First-principles data

Q: What does r2SCAN give for Bi2Ta6O19 (P6_3/mcm, No. 193) (remark: has imaginary modes; without LO-TO splitting)?
A: The top optical phonon is 920 cm-1.

Task: estimate the r2SCAN result for Hf2N2Se (P6_3/mmc, No. 194).
Answer: strongest Raman line 593 cm-1, strongest Raman line percent of area 34, strongest Raman line efficiency 1100 ×10⁻⁹ per cm per sr, total Raman efficiency 3200 ×10⁻⁹ per cm per sr and mean electronic permittivity 8.58

Task: estimate the r2SCAN + spin-orbit coupling result for mobile holes (h⁺) in Ta2W2O11 (R-3m, No. 166).
Answer: highest power factor over relaxation time (300 K) 28 ×10¹⁰ W/(m K² s), highest power factor over relaxation time (600 K) 32 ×10¹⁰ W/(m K² s) and highest power factor over relaxation time (900 K) 33 ×10¹⁰ W/(m K² s)

Q: What does r2SCAN give for Ba2MgZrS5 (Cmc21) (remark: signs depend on the cell's orientation)?
A: The second-harmonic coefficient (d31) is -3.81 pm/V, the second-harmonic coefficient (d32) is 0.83 pm/V and the second-harmonic coefficient (d33) is -0.53 pm/V.

Q: What does r2SCAN and r2SCAN+rVV10 give for K2SiP2 (Ibam, No. 72)?
A: The electronic permittivity is 5.03, the ionic permittivity is 3.72, the refractive index is 2.24, the birefringence is 0.481, the reflectance below the gap is 0.147 and the electronic polarisability is 18.2 Å³ per formula unit.

Task: estimate the r2SCAN result for LaAsP4 (P2_1/m, No. 11) (remark: may be too low, without LO-TO splitting).
Answer: highest phonon frequency 485 cm-1

Task: estimate the r2SCAN+U result for SrZnVF6 (P312, No. 149) (temperature: 300 K).
Answer: cubic forces at classical thermal displacements percent of harmonic 25, four phonon percent of heat carrying phonons scattering 10 and tunnelling percent of conductivity 10

Q: What does r2SCAN give for Ca2BiScO6 (P2_1/c, No. 14)?
A: The strongest Raman line is 674 cm-1, the strongest Raman line percent of area is 60, the strongest Raman line efficiency is 1000 ×10⁻⁹ per cm per sr, the total Raman efficiency is 1700 ×10⁻⁹ per cm per sr and the mean electronic permittivity is 4.44.

Q: What does r2SCAN+rVV10 give for Ba2NiZrS5 (Cmc2_1, No. 36) (temperature: 600 K)?
A: The lattice thermal conductivity within one 100 nm grain (a) is 1.6 W/(m K), the lattice thermal conductivity within one 100 nm grain (b) is 0.49 W/(m K) and the lattice thermal conductivity within one 100 nm grain (c) is 0.57 W/(m K).

Task: estimate the PBEsol + spin-orbit coupling result for Ti3Ir2Ga3 (P-62m).
Answer: phonon energy below which half of the resistivity at 77 K lies 15 meV

Q: What does r2SCAN give for Ca2MnN3 (C2/c, No. 15) (temperature: 600 K)?
A: The lattice thermal conductivity (a) is 1.5 W/(m K), the lattice thermal conductivity (b) is 1.5 W/(m K) and the lattice thermal conductivity (c) is 1.6 W/(m K).

Task: estimate the r2SCAN result for Mg2SnS4 (Pnma, No. 62).
Answer: percent change of axes for 1 percent of volume (a) 0.39, percent change of axes for 1 percent of volume (b) 0.39 and percent change of axes for 1 percent of volume (c) 0.23

Task: estimate the HSE06 + spin-orbit coupling result for free carriers (electrons) in Bi2PdO4 (P4/ncc, No. 130).
Answer: Seebeck coefficient at 300 K (doping 1e+18 per cm³) -508 μV/K, Seebeck coefficient at 300 K (doping 1e+19 per cm³) -313 μV/K, Seebeck coefficient at 300 K (doping 1e+20 per cm³) -137 μV/K and Seebeck coefficient at 300 K (doping 1e+21 per cm³) -39 μV/K

Task: estimate the r2SCAN+rVV10 and PBEsol+U result for MnTe (F-43m).
Answer: static permittivity 9
Measurements on MnTe (hexagonal, P63/mmc) find a static permittivity of 19.3 (single crystal, 300 K, unpolarised light, Kramers-Kronig of IR reflectance).

Q: What does r2SCAN + spin-orbit coupling give for stannite Cu2CdGeS4 (remark: The undoped crystal's own electrons and holes change the coefficient by 10 μV/K or more up to 10¹⁹ per cm³ at 900 K, and the second set's often at heavier doping and lower temperature too. Those values hang on the gap, and on giving electrons and holes the same relaxation time. r2SCAN usually makes a gap too narrow. HSE06 gives these bands a gap of 1.60 eV)?
A: The undoped conductivity over relaxation time (a, 600 K) is 0.0040 ×10¹⁸ per Ω m s, the undoped conductivity over relaxation time (a, 900 K) is 0.085 ×10¹⁸ per Ω m s, the undoped conductivity over relaxation time (c, 600 K) is 0.0045 ×10¹⁸ per Ω m s and the undoped conductivity over relaxation time (c, 900 K) is 0.093 ×10¹⁸ per Ω m s.

Q: What does r2SCAN + spin-orbit coupling give for mobile holes (h⁺) in GaAlO3 (R32, No. 155)?
A: The Seebeck coefficient at 600 K (doping 1e+18 per cm³) is 834 μV/K, the Seebeck coefficient at 600 K (doping 1e+19 per cm³) is 636 μV/K, the Seebeck coefficient at 600 K (doping 1e+20 per cm³) is 438 μV/K and the Seebeck coefficient at 600 K (doping 1e+21 per cm³) is 245 μV/K.

Q: What does r2SCAN give for CoAl2Si2 (C2/m, No. 12) (remark: without LO-TO splitting)?
A: The top optical phonon is 439 cm-1.

Task: estimate the r2SCAN+U result for krausite (KFe(SO4)2·H2O).
Answer: highest phonon frequency 3588 cm-1, highest longitudinal phonon frequency at gamma 3576 cm-1, mean phonon frequency 635 cm-1, Debye temperature of the mean phonon frequency 1218 K, widest phonon gap 1914 cm-1 and zero point energy 118.0 meV/atom

Task: estimate the HSE06 result for tetragonal chalcocite (Cu2S).
Answer: electronic permittivity 8.95, refractive index 2.99, birefringence 0.074, reflectance below the gap 0.249 and electronic polarisability 7.57 Å³ per formula unit

Q: What does r2SCAN give for Zn4B6O12Te (I-43m)?
A: The largest longitudinal e is 0.05 C/m², the largest longitudinal d is 0.2 pC/N, the largest shear d is 0.4 pC/N, the size of hydrostatic d is 0.0 pC/N, the largest longitudinal g is 3.2 mV m/N and the largest thickness coupling k2 is 0.0 %.

Q: What does r2SCAN give for Cu3TaTe2Se2 (Cmm2)?
A: The refractive indices for light polarised (along a) is 2.869, the refractive indices for light polarised (along b) is 2.759 and the refractive indices for light polarised (along c) is 2.766.

Q: What does r2SCAN give for DyAgSe2 (P2_12_12_1, No. 19)?
A: The static permittivity is 17.

Q: What does r2SCAN + spin-orbit coupling give for free carriers (electrons) in bismuthinite (Bi2S3) (remark: The undoped crystal's own electrons and holes change the coefficient by 10 μV/K or more up to 10¹⁸ per cm³ at 900 K, and the second set's often at heavier doping and lower temperature too. Those values hang on the gap, and on giving electrons and holes the same relaxation time. r2SCAN usually makes a gap too narrow. HSE06 gives these bands a gap of 1.46 eV)?
A: The Seebeck coefficient at 600 K (doping 1e+18 per cm³) is -563 μV/K, the Seebeck coefficient at 600 K (doping 1e+19 per cm³) is -365 μV/K, the Seebeck coefficient at 600 K (doping 1e+20 per cm³) is -173 μV/K and the Seebeck coefficient at 600 K (doping 1e+21 per cm³) is -48 μV/K.

Q: What does r2SCAN+U+rVV10 give for NiCo5O12 (P-1, No. 2) (temperature: 600 K)?
A: The lattice thermal conductivity is 56 W/(m K), the isotopically pure lattice thermal conductivity is 56 W/(m K), the lattice thermal conductivity in 100 nm grains is 37 W/(m K), the lattice thermal diffusivity is 15 mm²/s, the isochoric heat capacity is 3.77 MJ/(m³ K) and the heat capacity weighted anharmonic linewidth percent of frequency is 0.67.

Task: estimate the r2SCAN and HSE06 result for EuMgH4 (Cmc2_1, No. 36).
Answer: elastic constant (C11) 103 GPa, elastic constant (C12) 16.8 GPa, elastic constant (C13) 44.0 GPa, elastic constant (C22) 68.5 GPa, elastic constant (C23) 22.9 GPa and elastic constant (C33) 59.4 GPa

Q: What does r2SCAN give for S 2p core electrons in Sr2ScAlS5 (Cmc2_1, No. 36) (reference: 2H-TaS2, in space group 194)?
A: The binding energy from the valence band top is 160.18 eV, the binding energy shift is -0.63 eV, the initial state part of the shift is -1.55 eV and the screening part of the shift is 0.92 eV.

Task: estimate the r2SCAN result for InPSe3S (P1, No. 1).
Answer: mean electronic permittivity 6.30, mean static permittivity 9.6, mean polar phonon 22 meV and mean phonon 24 meV

Q: What does r2SCAN+rVV10 give for CsHoCdTe3 (Cmcm, No. 63) (temperature: 300 K)?
A: The lattice thermal conductivity is 1.1 W/(m K), the isotopically pure lattice thermal conductivity is 1.1 W/(m K), the lattice thermal conductivity in 100 nm grains is 0.87 W/(m K), the lattice thermal diffusivity is 0.98 mm²/s, the isochoric heat capacity is 1.11 MJ/(m³ K) and the heat capacity weighted anharmonic linewidth percent of frequency is 2.1.

Q: What does r2SCAN give for Ga2GeO4F2 (Pnma, No. 62)?
A: The rms displacement along one axis at 0 K (Ga) is 0.036 Å, the rms displacement along one axis at 0 K (Ge) is 0.033 Å, the rms displacement along one axis at 0 K (O) is 0.052 Å and the rms displacement along one axis at 0 K (F) is 0.060 Å.

Q: What does HSE06 give for Bi13O20 (I23)?
A: The electronic permittivity is 5.64, the refractive index is 2.38, the birefringence is 0.000, the reflectance below the gap is 0.166 and the electronic polarisability is 79.7 Å³ per formula unit.

Q: What does r2SCAN give for Na10Be4Si4O17 (P-43m, No. 215) (remark: signs depend on the cell's orientation)?
A: The second-harmonic coefficient (d14) is -0.27 pm/V.

Task: estimate the r2SCAN result for POF (P2_1, No. 4).
Answer: refractive indices for light polarised (at θ = 86° from z and φ = 0° from x) 1.506, refractive indices for light polarised (at θ = 4° from z and φ = 180° from x) 1.661 and refractive indices for light polarised (along b) 1.743